Calculated properties

DFT (PBE) run on TaZrC2 in P4/mmm, with the lattice vectors of TaNbC2 finished: calculated band gap = 0.00 eV
r2SCAN meta-GGA run on Ag3Al5 in P4/mmm, +3% biaxial strain parallel to (001) finished: calculated band gap = 0.00 eV
rev-vdW-DF2 run on BaSrHfTiO6 in Pmmm, +1% biaxial strain parallel to (001) finished: calculated band gap = 2.19 eV
HSE06@PBE run on W4SeTe7 in P3m1, +1% biaxial strain parallel to (0001) finished: calculated band gap = 0.96 eV
DFT (PBE) run on In2GaP2As in P3m1 finished: calculated band gap = 0.23 eV
DFT (PBE) run on AuCrTe2 in P-3m1, -1% biaxial strain parallel to (11-20) finished: calculated band gap = 0.00 eV
DFT (PBEsol) run on PbSnI6, 2D slab, isotropic in-plane strain of +1.2% finished: calculated band gap = 0.96 eV
GW (G0W0 from PBE) run on NaLiSe in F-43m, -2.25% biaxial strain in the (001) plane, other dimensions held finished: calculated band gap = 4.24 eV
DFT (PBEsol) run on Sb3Se2S in P-3m1, with the lattice vectors of Bi3Se2S finished: calculated band gap = 0.00 eV
rev-vdW-DF2 run on Ge4S2SeTe in Pm, -2% biaxial strain parallel to (001) (remark: doubtful: the gap is so narrow that the bands may be crossed or inverted) finished: calculated band gap = 0.07 eV
DFT-LDA run on TiGe in P63/mmc, NiAs-type before relaxation finished: calculated band gap = 0.00 eV
PW91 run on Sn5Si3 in P3m1, ε_biax = +1.5% in the (0001) plane, all other strains zero finished: calculated band gap = 0.00 eV